Relaxed structures from a DFT study of Ga at the coincidence interface of Mo(110) with Al-terminated α-Al2O3(0001)

They can include metastable forms and reference structures, such as a clean host or a free molecule. Learned potentials proposed many of the starting structures, and made any amorphous part.

A periodic cell (Al32GaMo70O48), relaxed in r2SCAN with the first 27 atoms held:
151
Lattice="6.3667 5.1451 0 -5.4572 7.7176 0 0.1768 0.0924 24.0714" pbc="T T T"
O 5.239 6.445 20.442
O 1.099 3.025 20.467
O 3.167 4.872 20.519
O 0.704 5.77 20.513
O -1.648 6.896 20.548
O 0.429 8.667 20.546
O -2.083 9.647 20.523
O 0.149 11.355 20.457
O -1.373 4.248 20.568
O 2.981 7.551 20.59
O -4.165 8.044 20.561
O 2.474 10.257 20.609
Al -0.515 2.808 21.089
Al 4.003 3.462 21.083
Al -3.272 6.664 21.111
Al 1.34 7.282 21.09
Mo -1.256 5.036 23.339
Mo 3.264 7.663 23.337
Mo 2.335 2.534 23.378
Mo 1.412 5.126 23.393
Mo -4.881 7.73 23.399
Mo 2.358 10.253 23.37
Mo 4.191 5.142 23.454
Mo -2.11 7.685 23.47
Mo -0.348 10.283 23.501
Mo 0.545 7.733 23.584
Mo -0.367 2.527 23.663
Mo 1.318 1.166 1.514
Mo 3.093 3.75 1.48
Mo -2.367 3.766 1.492
Mo 0.398 3.778 1.537
Mo -3.242 6.323 1.474
Mo -0.533 6.31 1.527
Mo 2.205 6.335 1.499
Mo -1.448 8.92 1.54
Mo 1.322 8.903 1.532
Mo 0.403 11.472 1.487
Mo 4.902 6.301 1.567
Mo -0.517 2.48 3.742
Mo -1.433 5.046 3.734
Mo 1.305 5.047 3.742
Mo 4.031 5.045 3.739
Mo -5.056 7.62 3.746
Mo -2.334 7.618 3.749
Mo 0.393 7.62 3.75
Mo -0.519 10.199 3.741
Mo 2.211 10.197 3.741
Mo 2.212 2.478 3.75
Mo 3.116 7.63 3.754
Mo 1.305 1.204 5.956
Mo -2.329 3.773 5.969
Mo 0.402 3.783 5.971
Mo 3.143 3.78 5.979
Mo -3.227 6.343 5.965
Mo 2.222 6.345 5.963
Mo 4.937 6.343 5.964
Mo -0.498 6.355 5.968
Mo -1.423 8.922 5.973
Mo 1.303 8.92 5.983
Mo 0.409 11.484 5.967
Mo -5.053 7.656 8.148
Mo -0.507 2.498 8.177
Mo 2.26 2.512 8.193
Mo -1.412 5.074 8.195
Mo 1.327 5.081 8.191
Mo 4.047 5.063 8.166
Mo -2.315 7.639 8.179
Mo 0.413 7.648 8.168
Mo 3.127 7.632 8.201
Mo -0.492 10.212 8.209
Mo 2.218 10.201 8.203
Mo 1.248 1.191 10.336
Mo 0.488 11.594 10.336
Mo -2.314 3.786 10.383
Mo 0.478 3.809 10.369
Mo 2.237 6.336 10.372
Mo -3.191 6.404 10.424
Mo -0.475 6.376 10.408
Mo 4.922 6.368 10.446
Mo -1.398 8.88 10.422
Mo 3.123 3.771 10.464
Mo 1.365 8.923 10.498
Ga -0.48 10.44 12.224
Mo -0.489 2.623 12.348
Mo 2.113 2.008 12.409
Mo -1.36 5.053 12.376
Mo 2.435 10.391 12.456
Al 2.936 7.717 12.852
Al 1.669 4.67 13.149
Al 6.07 5.119 13.134
Al -1.082 8.237 13.274
O 0.454 1.57 13.928
O 2.299 6.224 13.881
O 4.403 7.625 13.937
O 0.004 4.359 13.95
O -2.356 5.585 14.036
O -2.701 8.339 14.021
O 1.868 8.803 13.972
O 1.584 11.56 14.005
O 2.432 3.278 14.091
O 4.584 4.962 14.066
O -0.235 6.952 14.052
O -0.491 9.895 14.059
Al 4.026 3.516 14.994
Al -3.284 6.798 14.989
Al 1.267 7.348 14.983
Al -0.571 2.886 15.057
Al 3.776 6.205 15.233
Al -0.855 5.656 15.31
Al 1.027 10.077 15.283
Al 1.922 1.786 15.358
O 0.879 3.046 16.201
O -1.381 4.08 16.158
O 3.181 4.699 16.161
O 0.747 5.946 16.164
O 5.295 6.623 16.175
O -1.85 6.929 16.223
O 2.736 7.518 16.169
O -4.112 7.938 16.153
O 0.464 8.531 16.18
O -1.983 9.837 16.214
O 2.558 10.482 16.192
O 0.007 11.367 16.208
Al 1.612 4.59 17.067
Al 6.138 5.213 17.058
Al -1.126 8.44 17.099
Al 3.408 9.072 17.057
Al -0.449 2.831 17.63
Al 4.098 3.462 17.588
Al -3.19 6.677 17.605
Al 1.36 7.335 17.581
O 0.406 1.416 18.343
O 4.758 5.019 18.329
O 2.474 3.375 18.358
O 0.212 4.389 18.351
O -2.344 5.293 18.403
O 2.219 5.953 18.37
O -0.26 7.213 18.383
O 4.29 7.886 18.379
O -2.528 8.226 18.38
O 2.037 8.868 18.383
O -0.521 9.768 18.376
O 1.566 11.712 18.383
Al 1.907 1.757 19.406
Al -0.794 5.642 19.42
Al 3.758 6.283 19.392
Al 1.002 10.106 19.423
Al 1.649 4.522 19.637
Al 6.166 5.147 19.641
Al -1.104 8.384 19.685
Al 3.472 9.049 19.683

A periodic cell (Al32GaMo69O48), relaxed in r2SCAN with the first 27 atoms held:
150
Lattice="6.3667 5.1451 0 -5.4572 7.7176 0 0.1768 0.0924 24.0714" pbc="T T T"
O 5.239 6.445 20.442
O 1.099 3.025 20.467
O 3.167 4.872 20.519
O 0.704 5.77 20.513
O -1.648 6.896 20.548
O 0.429 8.667 20.546
O -2.083 9.647 20.523
O 0.149 11.355 20.457
O -1.373 4.248 20.568
O 2.981 7.551 20.59
O -4.165 8.044 20.561
O 2.474 10.257 20.609
Al -0.515 2.808 21.089
Al 4.003 3.462 21.083
Al -3.272 6.664 21.111
Al 1.34 7.282 21.09
Mo -1.256 5.036 23.339
Mo 3.264 7.663 23.337
Mo 2.335 2.534 23.378
Mo 1.412 5.126 23.393
Mo -4.881 7.73 23.399
Mo 2.358 10.253 23.37
Mo 4.191 5.142 23.454
Mo -2.11 7.685 23.47
Mo -0.348 10.283 23.501
Mo 0.545 7.733 23.584
Mo -0.367 2.527 23.663
Mo 1.31 1.153 1.519
Mo 3.087 3.736 1.489
Mo -2.374 3.752 1.501
Mo 0.393 3.767 1.543
Mo -3.247 6.311 1.48
Mo -0.538 6.297 1.53
Mo 2.199 6.322 1.504
Mo -1.454 8.906 1.544
Mo 1.316 8.89 1.54
Mo 0.397 11.459 1.496
Mo 4.896 6.287 1.57
Mo -1.442 5.022 3.748
Mo -0.525 2.455 3.759
Mo 2.205 2.455 3.759
Mo 1.294 5.025 3.755
Mo 4.022 5.024 3.753
Mo -5.067 7.598 3.759
Mo -2.349 7.594 3.758
Mo 0.384 7.598 3.764
Mo 3.109 7.606 3.765
Mo -0.53 10.176 3.755
Mo 2.203 10.174 3.754
Mo 1.289 1.162 5.974
Mo -2.35 3.743 5.994
Mo 0.387 3.739 5.987
Mo 3.118 3.745 5.994
Mo -3.243 6.313 5.979
Mo -0.516 6.323 5.985
Mo 2.214 6.308 5.993
Mo 4.921 6.305 5.984
Mo -1.441 8.889 5.988
Mo 1.29 8.884 5.994
Mo 0.388 11.445 5.974
Mo -0.526 2.448 8.197
Mo 2.227 2.456 8.222
Mo -1.425 5.029 8.204
Mo 1.3 5.046 8.214
Mo 4.049 4.995 8.213
Mo -5.084 7.59 8.18
Mo -2.34 7.609 8.202
Mo 0.392 7.613 8.183
Mo 3.11 7.595 8.223
Mo -0.514 10.169 8.228
Mo 2.174 10.179 8.24
Mo 1.185 1.07 10.369
Mo -2.329 3.731 10.396
Mo 0.469 3.765 10.384
Mo 2.222 6.285 10.379
Mo -3.182 6.377 10.41
Mo -0.488 6.378 10.406
Mo 3.076 3.672 10.469
Mo 4.889 6.31 10.478
Mo -1.39 8.942 10.458
Mo 1.364 8.882 10.495
Ga 0.402 11.446 10.551
Mo 2.144 1.973 12.394
Mo -0.461 2.611 12.373
Mo -1.386 5.061 12.372
Mo 2.434 10.352 12.421
Al 2.964 7.711 12.869
Al 1.686 4.673 13.143
Al 6.065 5.181 13.212
Al -0.933 8.469 13.289
O 0.006 4.352 13.904
O 2.3 6.231 13.862
O 1.623 11.609 13.91
O 0.455 1.597 13.986
O 2.452 3.282 14.044
O -0.239 7.013 14.012
O 4.417 7.636 13.95
O -2.641 8.391 13.987
O 1.894 8.799 13.953
O 4.574 5.002 14.068
O -2.333 5.586 14.05
O -0.404 9.96 14.082
Al 4.072 3.505 14.925
Al -3.261 6.837 14.94
Al 1.264 7.357 14.967
Al -0.567 2.901 15.07
Al 1.938 1.811 15.345
Al -0.86 5.692 15.289
Al 3.778 6.207 15.254
Al 1.011 10.088 15.266
O 3.184 4.692 16.144
O 0.747 5.948 16.135
O -4.104 7.952 16.126
O 0.888 3.064 16.196
O -1.374 4.103 16.152
O 5.296 6.641 16.193
O -1.846 6.952 16.211
O 2.741 7.523 16.162
O 0.483 8.528 16.193
O -1.976 9.853 16.21
O 2.555 10.499 16.165
O 0.022 11.399 16.201
Al 3.407 9.091 17.04
Al 1.615 4.599 17.055
Al 6.148 5.222 17.052
Al -1.122 8.456 17.089
Al -0.448 2.837 17.631
Al 4.096 3.475 17.553
Al -3.188 6.685 17.579
Al 1.36 7.35 17.571
O 0.412 1.423 18.341
O 0.214 4.396 18.348
O 4.76 5.025 18.326
O 2.478 3.383 18.355
O -2.344 5.302 18.394
O 2.218 5.961 18.36
O -0.258 7.216 18.381
O 4.291 7.894 18.379
O -2.526 8.231 18.374
O 2.041 8.879 18.379
O -0.521 9.779 18.37
O 1.573 11.721 18.378
Al 1.912 1.763 19.397
Al -0.794 5.646 19.412
Al 3.759 6.284 19.384
Al 1.001 10.112 19.413
Al 1.65 4.523 19.63
Al 6.166 5.148 19.635
Al -1.103 8.386 19.677
Al 3.472 9.051 19.675

A periodic cell (Al32GaMo69O48), relaxed in r2SCAN with the first 27 atoms held:
150
Lattice="6.3667 5.1451 0 -5.4572 7.7176 0 0.1768 0.0924 24.0714" pbc="T T T"
O 5.239 6.445 20.442
O 1.099 3.025 20.467
O 3.167 4.872 20.519
O 0.704 5.77 20.513
O -1.648 6.896 20.548
O 0.429 8.667 20.546
O -2.083 9.647 20.523
O 0.149 11.355 20.457
O -1.373 4.248 20.568
O 2.981 7.551 20.59
O -4.165 8.044 20.561
O 2.474 10.257 20.609
Al -0.515 2.808 21.089
Al 4.003 3.462 21.083
Al -3.272 6.664 21.111
Al 1.34 7.282 21.09
Mo -1.256 5.036 23.339
Mo 3.264 7.663 23.337
Mo 2.335 2.534 23.378
Mo 1.412 5.126 23.393
Mo -4.881 7.73 23.399
Mo 2.358 10.253 23.37
Mo 4.191 5.142 23.454
Mo -2.11 7.685 23.47
Mo -0.348 10.283 23.501
Mo 0.545 7.733 23.584
Mo -0.367 2.527 23.663
Mo 1.296 1.145 1.519
Mo -2.388 3.744 1.499
Mo 3.074 3.729 1.487
Mo 0.377 3.761 1.548
Mo -3.26 6.303 1.482
Mo -0.552 6.292 1.531
Mo 2.185 6.314 1.504
Mo -1.469 8.9 1.546
Mo 1.301 8.883 1.542
Mo 0.382 11.454 1.494
Mo 4.882 6.284 1.57
Mo -0.556 2.449 3.758
Mo 2.171 2.443 3.761
Mo -1.47 5.019 3.757
Mo 1.267 5.015 3.751
Mo 3.992 5.013 3.751
Mo -5.096 7.586 3.759
Mo -2.376 7.587 3.757
Mo 0.357 7.587 3.76
Mo 3.08 7.598 3.77
Mo -0.56 10.166 3.757
Mo 2.175 10.166 3.753
Mo 1.24 1.152 5.982
Mo -2.389 3.72 5.989
Mo 0.342 3.724 5.989
Mo 3.078 3.734 5.993
Mo -3.296 6.293 5.99
Mo -0.568 6.297 5.982
Mo 2.158 6.298 5.989
Mo 4.881 6.289 5.989
Mo -1.479 8.87 5.986
Mo 1.245 8.871 6.004
Mo 0.345 11.433 5.983
Mo -0.595 2.434 8.223
Mo 2.174 2.433 8.203
Mo -1.482 5.008 8.215
Mo 1.252 5.018 8.213
Mo 3.97 4.992 8.198
Mo -5.165 7.574 8.206
Mo -2.4 7.578 8.196
Mo 0.339 7.59 8.204
Mo 3.068 7.564 8.233
Mo 2.149 10.149 8.22
Mo -0.586 10.152 8.221
Mo 1.166 1.062 10.368
Mo 0.43 3.743 10.385
Mo -3.313 6.299 10.393
Mo -0.584 6.297 10.438
Mo 2.166 6.265 10.391
Mo 1.162 8.783 10.42
Mo 0.351 11.38 10.415
Mo -2.44 3.742 10.469
Mo 3.072 3.668 10.486
Mo 4.859 6.262 10.505
Mo -1.509 8.863 10.466
Mo 2.116 1.95 12.392
Mo -0.503 2.592 12.365
Mo -1.421 5.008 12.388
Ga 2.031 10.249 12.503
Al 3.008 7.628 12.842
Al 1.685 4.664 13.155
Al 6.1 5.122 13.173
Al -0.92 8.473 13.295
O 1.934 8.782 13.814
O 0.041 4.357 13.937
O 2.331 6.208 13.883
O 1.672 11.544 13.92
O 0.47 1.575 13.953
O 2.479 3.268 14.031
O -0.189 7.053 14.031
O 4.431 7.63 13.966
O -2.624 8.383 13.99
O 4.621 4.993 14.076
O -2.222 5.589 14.077
O -0.365 9.959 14.095
Al 4.081 3.505 14.922
Al -3.211 6.806 14.922
Al 1.302 7.377 14.957
Al -0.537 2.905 15.068
Al 1.96 1.791 15.344
Al -0.809 5.698 15.284
Al 3.809 6.202 15.253
Al 1.011 10.131 15.325
O 3.202 4.69 16.143
O 0.782 5.967 16.149
O 2.767 7.541 16.14
O -4.084 7.93 16.115
O 0.919 3.054 16.191
O -1.336 4.095 16.174
O 5.322 6.641 16.192
O -1.817 6.951 16.218
O 0.518 8.547 16.189
O -1.954 9.851 16.206
O 2.583 10.486 16.163
O 0.032 11.41 16.217
Al 3.434 9.089 17.043
Al 1.633 4.598 17.055
Al 6.17 5.231 17.058
Al -1.102 8.455 17.088
Al -0.439 2.844 17.622
Al 4.106 3.48 17.558
Al -3.172 6.69 17.573
Al 1.374 7.348 17.566
O 0.422 1.427 18.338
O 0.228 4.398 18.348
O 4.77 5.029 18.329
O 2.488 3.385 18.356
O -2.335 5.304 18.395
O 2.232 5.964 18.359
O -0.244 7.222 18.381
O 4.301 7.894 18.38
O -2.516 8.236 18.373
O 2.053 8.878 18.378
O -0.51 9.782 18.368
O 1.587 11.723 18.376
Al 1.915 1.763 19.397
Al -0.789 5.647 19.411
Al 3.764 6.285 19.384
Al 1.007 10.111 19.413
Al 1.653 4.523 19.631
Al 6.168 5.148 19.637
Al -1.101 8.386 19.676
Al 3.474 9.051 19.675

A periodic cell (Al32GaMo69O48), relaxed in r2SCAN with the first 27 atoms held:
150
Lattice="6.3667 5.1451 0 -5.4572 7.7176 0 0.1768 0.0924 24.0714" pbc="T T T"
O 5.239 6.445 20.442
O 1.099 3.025 20.467
O 3.167 4.872 20.519
O 0.704 5.77 20.513
O -1.648 6.896 20.548
O 0.429 8.667 20.546
O -2.083 9.647 20.523
O 0.149 11.355 20.457
O -1.373 4.248 20.568
O 2.981 7.551 20.59
O -4.165 8.044 20.561
O 2.474 10.257 20.609
Al -0.515 2.808 21.089
Al 4.003 3.462 21.083
Al -3.272 6.664 21.111
Al 1.34 7.282 21.09
Mo -1.256 5.036 23.339
Mo 3.264 7.663 23.337
Mo 2.335 2.534 23.378
Mo 1.412 5.126 23.393
Mo -4.881 7.73 23.399
Mo 2.358 10.253 23.37
Mo 4.191 5.142 23.454
Mo -2.11 7.685 23.47
Mo -0.348 10.283 23.501
Mo 0.545 7.733 23.584
Mo -0.367 2.527 23.663
Mo 1.312 1.157 1.523
Mo 3.09 3.742 1.486
Mo -2.371 3.757 1.502
Mo 0.395 3.774 1.542
Mo -3.246 6.314 1.478
Mo -0.538 6.305 1.531
Mo 2.201 6.327 1.503
Mo -1.453 8.912 1.545
Mo 1.317 8.894 1.539
Mo 0.397 11.464 1.493
Mo 4.898 6.295 1.571
Mo -1.443 5.032 3.749
Mo 4.022 5.032 3.749
Mo -0.528 2.462 3.763
Mo 2.201 2.462 3.759
Mo 1.294 5.031 3.752
Mo -5.062 7.605 3.754
Mo -2.342 7.605 3.764
Mo 0.387 7.607 3.761
Mo 3.108 7.615 3.765
Mo -0.527 10.186 3.756
Mo 2.204 10.186 3.752
Mo 1.293 1.182 5.981
Mo -2.342 3.757 5.984
Mo 0.392 3.76 5.985
Mo 3.125 3.758 5.997
Mo -3.246 6.329 5.987
Mo -0.511 6.336 5.983
Mo 2.218 6.323 5.986
Mo 4.937 6.325 5.98
Mo -1.436 8.903 5.984
Mo 1.294 8.896 5.997
Mo 0.39 11.465 5.992
Mo -0.53 2.462 8.194
Mo 2.226 2.473 8.206
Mo -1.419 5.049 8.207
Mo 4.024 5.027 8.219
Mo 1.3 5.067 8.211
Mo -5.09 7.606 8.197
Mo -2.323 7.615 8.201
Mo 0.396 7.637 8.188
Mo 3.124 7.605 8.225
Mo -0.502 10.181 8.223
Mo 2.212 10.186 8.216
Mo 1.245 1.18 10.354
Mo -2.318 3.761 10.418
Mo 0.478 3.819 10.387
Mo 3.186 3.796 10.396
Mo 2.234 6.305 10.39
Mo -3.226 6.378 10.4
Mo -0.518 6.392 10.435
Mo 0.43 11.464 10.435
Mo 4.963 6.321 10.509
Mo -1.446 8.934 10.462
Mo 1.331 8.913 10.498
Mo -0.404 2.61 12.363
Mo -1.404 5.052 12.385
Mo 2.316 10.331 12.415
Ga 2.386 1.963 12.462
Al 2.992 7.692 12.867
Al 1.67 4.704 13.135
Al 6.084 5.152 13.218
Al -0.929 8.445 13.318
O 2.498 3.26 13.909
O 0.022 4.352 13.91
O 2.312 6.233 13.876
O 4.424 7.64 13.947
O 1.92 8.801 13.929
O 0.412 1.586 14.025
O -0.214 7.009 14.026
O -2.654 8.372 14.016
O 1.621 11.581 13.967
O 4.585 4.997 14.072
O -2.299 5.577 14.072
O -0.391 9.944 14.086
Al 4.065 3.494 14.909
Al -3.245 6.814 14.952
Al 1.282 7.362 14.974
Al -0.562 2.88 15.065
Al 1.919 1.77 15.322
Al -0.845 5.681 15.299
Al 3.788 6.201 15.251
Al 1.012 10.104 15.286
O 3.172 4.678 16.12
O 0.756 5.951 16.145
O -4.101 7.927 16.146
O 0.904 3.056 16.175
O -1.358 4.087 16.164
O 5.29 6.636 16.213
O -1.835 6.942 16.223
O 2.748 7.523 16.162
O 0.491 8.532 16.192
O -1.988 9.849 16.19
O 2.564 10.487 16.178
O 0.013 11.394 16.209
Al 1.615 4.588 17.049
Al 3.415 9.084 17.045
Al 6.146 5.217 17.058
Al -1.124 8.456 17.083
Al 4.092 3.47 17.546
Al -0.452 2.833 17.621
Al -3.189 6.685 17.582
Al 1.361 7.344 17.573
O 0.412 1.422 18.343
O 0.217 4.389 18.346
O 4.756 5.019 18.328
O 2.478 3.379 18.352
O -2.343 5.301 18.398
O 2.222 5.956 18.36
O -0.255 7.215 18.384
O 4.292 7.892 18.384
O -2.525 8.231 18.375
O 2.042 8.874 18.382
O -0.523 9.776 18.365
O 1.572 11.715 18.384
Al 1.911 1.762 19.394
Al -0.793 5.645 19.41
Al 3.76 6.284 19.382
Al 1.001 10.111 19.41
Al 1.651 4.523 19.627
Al 6.166 5.148 19.636
Al -1.103 8.385 19.674
Al 3.472 9.051 19.675

A periodic cell (Al32GaMo69O48), relaxed in r2SCAN with the first 27 atoms held:
150
Lattice="6.3667 5.1451 0 -5.4572 7.7176 0 0.1768 0.0924 24.0714" pbc="T T T"
O 5.239 6.445 20.442
O 1.099 3.025 20.467
O 3.167 4.872 20.519
O 0.704 5.77 20.513
O -1.648 6.896 20.548
O 0.429 8.667 20.546
O -2.083 9.647 20.523
O 0.149 11.355 20.457
O -1.373 4.248 20.568
O 2.981 7.551 20.59
O -4.165 8.044 20.561
O 2.474 10.257 20.609
Al -0.515 2.808 21.089
Al 4.003 3.462 21.083
Al -3.272 6.664 21.111
Al 1.34 7.282 21.09
Mo -1.256 5.036 23.339
Mo 3.264 7.663 23.337
Mo 2.335 2.534 23.378
Mo 1.412 5.126 23.393
Mo -4.881 7.73 23.399
Mo 2.358 10.253 23.37
Mo 4.191 5.142 23.454
Mo -2.11 7.685 23.47
Mo -0.348 10.283 23.501
Mo 0.545 7.733 23.584
Mo -0.367 2.527 23.663
Mo 1.306 1.15 1.522
Mo 3.082 3.735 1.487
Mo -2.378 3.753 1.5
Mo 0.387 3.766 1.546
Mo -3.253 6.308 1.48
Mo -0.543 6.299 1.532
Mo 2.194 6.322 1.505
Mo -1.461 8.904 1.547
Mo 1.311 8.89 1.543
Mo 0.39 11.458 1.494
Mo 4.891 6.29 1.571
Mo -0.539 2.456 3.757
Mo 2.189 2.454 3.763
Mo -1.457 5.023 3.751
Mo 1.282 5.022 3.754
Mo 4.01 5.022 3.754
Mo -5.074 7.598 3.757
Mo -2.354 7.594 3.764
Mo 0.371 7.595 3.765
Mo 3.096 7.605 3.769
Mo -0.54 10.176 3.756
Mo 2.186 10.175 3.75
Mo 1.268 1.16 5.977
Mo -2.36 3.742 5.986
Mo 0.375 3.739 5.992
Mo 3.106 3.741 5.993
Mo -3.266 6.315 5.984
Mo -0.529 6.323 5.989
Mo 2.186 6.311 5.99
Mo 4.909 6.302 5.984
Mo -1.456 8.892 5.98
Mo 1.275 8.888 6.002
Mo 0.373 11.445 5.985
Mo -0.548 2.446 8.198
Mo 2.226 2.44 8.226
Mo -1.443 5.028 8.204
Mo 1.294 5.029 8.209
Mo 4.005 5.014 8.188
Mo -5.122 7.582 8.207
Mo -2.363 7.599 8.211
Mo 0.361 7.626 8.197
Mo 3.105 7.579 8.224
Mo -0.544 10.164 8.245
Mo 2.185 10.165 8.222
Mo 1.168 1.068 10.369
Mo -2.346 3.742 10.402
Mo 0.454 3.774 10.37
Mo -0.508 6.309 10.4
Mo 2.206 6.29 10.382
Mo -3.226 6.369 10.405
Mo 0.359 11.401 10.429
Mo 3.071 3.709 10.471
Mo 4.876 6.263 10.488
Mo 1.356 8.909 10.483
Ga -1.446 8.863 10.603
Mo 2.045 1.993 12.377
Mo -0.488 2.594 12.358
Mo -1.407 5.043 12.373
Mo 2.307 10.318 12.417
Al 2.965 7.688 12.853
Al 6.06 5.1 13.137
Al 1.677 4.662 13.158
Al -0.955 8.464 13.377
O 0.462 1.581 13.945
O 0.009 4.369 13.927
O 2.306 6.224 13.865
O 4.418 7.634 13.943
O 1.918 8.802 13.943
O -0.214 7.027 14.018
O -2.652 8.376 13.966
O 1.619 11.579 13.957
O 2.462 3.273 14.055
O 4.59 4.999 14.064
O -2.3 5.59 14.059
O -0.394 9.966 14.066
Al 4.072 3.511 14.925
Al -3.251 6.82 14.943
Al 1.286 7.359 14.974
Al -0.559 2.9 15.06
Al 3.793 6.203 15.245
Al 1.944 1.808 15.338
Al -0.845 5.682 15.287
Al 1.021 10.106 15.281
O 3.192 4.693 16.145
O 0.757 5.954 16.141
O -4.093 7.95 16.123
O 0.896 3.06 16.19
O -1.363 4.094 16.16
O 5.308 6.639 16.183
O -1.833 6.952 16.209
O 2.752 7.523 16.159
O 0.493 8.537 16.187
O -1.965 9.845 16.2
O 2.569 10.496 16.175
O 0.024 11.397 16.205
Al 6.157 5.225 17.05
Al 3.417 9.087 17.045
Al 1.622 4.597 17.054
Al -1.114 8.455 17.091
Al -0.446 2.84 17.623
Al 4.102 3.476 17.555
Al -3.181 6.685 17.581
Al 1.366 7.347 17.574
O 0.415 1.425 18.338
O 0.219 4.395 18.346
O 4.764 5.027 18.325
O 2.482 3.381 18.352
O -2.339 5.302 18.396
O 2.223 5.96 18.361
O -0.253 7.218 18.381
O 4.295 7.893 18.379
O -2.522 8.232 18.374
O 2.045 8.877 18.379
O -0.517 9.78 18.369
O 1.578 11.722 18.377
Al 1.912 1.763 19.396
Al -0.792 5.645 19.413
Al 3.762 6.284 19.384
Al 1.003 10.111 19.414
Al 1.651 4.523 19.63
Al 6.167 5.149 19.635
Al -1.103 8.386 19.678
Al 3.473 9.05 19.677

A periodic cell (Al32GaMo69O48), relaxed in r2SCAN with the first 27 atoms held:
150
Lattice="6.3667 5.1451 0 -5.4572 7.7176 0 0.1768 0.0924 24.0714" pbc="T T T"
O 5.239 6.445 20.442
O 1.099 3.025 20.467
O 3.167 4.872 20.519
O 0.704 5.77 20.513
O -1.648 6.896 20.548
O 0.429 8.667 20.546
O -2.083 9.647 20.523
O 0.149 11.355 20.457
O -1.373 4.248 20.568
O 2.981 7.551 20.59
O -4.165 8.044 20.561
O 2.474 10.257 20.609
Al -0.515 2.808 21.089
Al 4.003 3.462 21.083
Al -3.272 6.664 21.111
Al 1.34 7.282 21.09
Mo -1.256 5.036 23.339
Mo 3.264 7.663 23.337
Mo 2.335 2.534 23.378
Mo 1.412 5.126 23.393
Mo -4.881 7.73 23.399
Mo 2.358 10.253 23.37
Mo 4.191 5.142 23.454
Mo -2.11 7.685 23.47
Mo -0.348 10.283 23.501
Mo 0.545 7.733 23.584
Mo -0.367 2.527 23.663
Mo 1.312 1.146 1.521
Mo -2.371 3.747 1.502
Mo 3.088 3.733 1.486
Mo 0.394 3.76 1.546
Mo -3.245 6.305 1.479
Mo -0.535 6.293 1.534
Mo 2.202 6.316 1.502
Mo -1.456 8.902 1.545
Mo 1.319 8.882 1.539
Mo 0.397 11.451 1.496
Mo 4.9 6.283 1.571
Mo -0.522 2.442 3.759
Mo 2.202 2.441 3.766
Mo -1.442 5.008 3.752
Mo 1.298 5.007 3.756
Mo 4.025 5.013 3.752
Mo -5.062 7.586 3.761
Mo -2.341 7.583 3.763
Mo 0.383 7.58 3.759
Mo 3.112 7.592 3.771
Mo -0.525 10.163 3.753
Mo 2.204 10.165 3.757
Mo 1.291 1.149 5.981
Mo -2.328 3.716 5.986
Mo 0.386 3.724 5.996
Mo 3.13 3.725 5.999
Mo -3.243 6.298 5.978
Mo -0.509 6.301 5.981
Mo 2.213 6.29 5.984
Mo 4.939 6.28 6.004
Mo -1.435 8.876 5.981
Mo 1.299 8.869 5.996
Mo 0.388 11.436 5.984
Mo -0.513 2.418 8.22
Mo 2.229 2.436 8.224
Mo -1.448 5.015 8.22
Mo 1.321 5.006 8.21
Mo 4.034 4.987 8.205
Mo -5.067 7.54 8.233
Mo -2.321 7.592 8.17
Mo 0.401 7.582 8.178
Mo 3.114 7.554 8.226
Mo -0.518 10.136 8.234
Mo 2.182 10.121 8.168
Mo 1.222 1.052 10.42
Mo -2.36 3.706 10.4
Mo 0.457 3.766 10.384
Mo 2.245 6.246 10.38
Ga -3.13 6.329 10.374
Mo -0.438 6.347 10.387
Mo 3.137 3.663 10.484
Mo 4.92 6.242 10.5
Mo -1.452 8.851 10.459
Mo 1.315 8.871 10.498
Mo 0.437 11.371 10.451
Mo -1.49 5.084 12.34
Mo 2.097 1.996 12.396
Mo -0.493 2.621 12.361
Mo 2.189 10.224 12.429
Al 2.967 7.667 12.842
Al 1.651 4.688 13.131
Al 6.053 5.118 13.16
Al -0.952 8.494 13.29
O 0.442 1.596 13.949
O -0.035 4.372 13.867
O 2.285 6.239 13.863
O 4.401 7.641 13.945
O 1.908 8.822 13.943
O 2.44 3.302 14.044
O -0.233 7.058 14.018
O -2.659 8.404 13.982
O 1.608 11.59 13.961
O 4.573 5.012 14.066
O -2.31 5.614 14.06
O -0.398 9.975 14.086
Al 4.058 3.521 14.923
Al -3.262 6.84 14.934
Al 1.259 7.375 14.97
Al -0.577 2.912 15.056
Al 3.778 6.214 15.249
Al 1.931 1.815 15.34
Al -0.864 5.709 15.271
Al 0.999 10.127 15.305
O 3.179 4.704 16.144
O 0.742 5.959 16.128
O -4.108 7.96 16.124
O 0.883 3.074 16.18
O -1.373 4.111 16.15
O 5.295 6.653 16.187
O -1.847 6.965 16.212
O 2.737 7.536 16.153
O 0.486 8.548 16.198
O -1.98 9.862 16.205
O 2.557 10.506 16.181
O 0.009 11.415 16.214
Al 1.608 4.609 17.049
Al 3.411 9.098 17.041
Al 6.147 5.237 17.053
Al -1.127 8.464 17.087
Al -0.452 2.846 17.619
Al 4.092 3.484 17.555
Al -3.188 6.69 17.577
Al 1.358 7.358 17.572
O 0.41 1.432 18.337
O 0.213 4.4 18.345
O 4.757 5.033 18.329
O 2.474 3.387 18.352
O -2.344 5.307 18.396
O 2.216 5.968 18.358
O -0.258 7.221 18.381
O 4.29 7.898 18.377
O -2.528 8.237 18.375
O 2.042 8.883 18.381
O -0.524 9.786 18.37
O 1.572 11.727 18.379
Al 1.91 1.765 19.395
Al -0.794 5.648 19.41
Al 3.759 6.287 19.383
Al 1.001 10.114 19.412
Al 1.65 4.524 19.628
Al 6.166 5.149 19.635
Al -1.104 8.387 19.676
Al 3.472 9.053 19.674
